3C-silicon carbide, Y at the C position, charge +3, Y relaxed off the site, no free-carrier scattering | HSE06 (partly with r2SCAN force constants) + T-matrix and Boltzmann transport (remark: the same calculation in r2SCAN missed its lab check on dopants that give free carriers; the defect's scattering is probably a little low; may not be converged in the phonon mesh; rough, as it's largely extrapolated to long waves; from a small supercell, whose images affect the defect strongly) | lattice thermal conductivity κL (300 K, 1e21 defects/cm³) 42.1 W/mK